Calculated properties

DFT (PBEsol) predicts that WRu in Pm-3m (on the lattice of TiRu) has a mean NN distance of 2.639 Å and a mean distance between the tungsten site and the 8 closest atoms of 2.639 Å.
r2SCAN+rVV10 gives 2H-MoTe$_{2}$ in P6$_{3}$/mmc ([1$\bar{1}$00] axis strained by -1.5%, remaining dimensions unchanged) a mean NN distance of 2.709 Å, a shortest center-to-vertex distance in the Te coordination polyhedron of 2.709 Å and a distance from tellurium to the furthest atom in its first coordination sphere of 2.718 Å.
DFT (r2SCAN) gives Tl1 V2 in I4/mmm (keeping the Nb$_{2}$Tl lattice) a mean NN distance of 2.766 Å and a mean distance between the vanadium site and the 9 closest atoms of 2.903 Å.
DFT (r2SCAN) gives BiScS3 in P21/m (on the lattice of BiInS3) a mean NN distance of 2.630 Å and a mean distance between the scandium site and the 6 closest atoms of 2.622 Å.
DFT (r2SCAN) predicts that B1 Ca1 Pd3 in P4mm (under +4.5% shear between [001] and [110]) has a mean NN distance of 2.260 Å, a shortest center-to-vertex distance in the Ca coordination polyhedron of 2.864 Å and a distance from calcium to the furthest atom in its first coordination sphere of 3.384 Å.
DFT (r2SCAN) gives MgZn3O4 in Cmmm (-2.4% uniaxial strain along [100], other dimensions held) a mean NN distance of 2.099 Å, a shortest center-to-vertex distance in the O coordination polyhedron of 2.088 Å and a distance from oxygen to the furthest atom in its first coordination sphere of 2.156 Å.
DFT (r2SCAN) predicts that Rh3In in Pm-3m (on the lattice of Pt3In) has a mean NN distance of 2.838 Å and a mean distance between the rhodium site and the 12 closest atoms of 2.838 Å.
DFT (PBEsol) gives Nb1 O2 Sr1 in C2/m (keeping the SrVO$_{2}$ lattice) a mean NN distance of 2.246 Å and a mean distance between the niobium site and the 6 closest atoms of 2.200 Å.
DFT (r2SCAN) gives TaGe in I41md (on the lattice of TaP) a mean NN distance of 2.513 Å and a mean distance between the germanium site and the 6 closest atoms of 2.531 Å.
DFT (r2SCAN) gives CdAlNO in Pmc21 (on the lattice of ZnAlNO) a mean NN distance of 1.837 Å and a mean distance between the cadmium site and the 4 closest atoms of 2.133 Å.
DFT (r2SCAN) predicts that Sn3Si2C3 in Fmm2 (on the lattice of Ge3Si2C3) has a mean NN distance of 1.950 Å and a mean distance between the tin site and the 4 closest atoms of 2.260 Å.
DFT (r2SCAN) gives C2 Si1 V3 in P6$_{3}$/mmc (keeping the Ti$_{3}$C$_{2}$Si lattice) a mean NN distance of 2.194 Å and a V-site bond distance averaged over the first neighbor shell of 2.119 Å.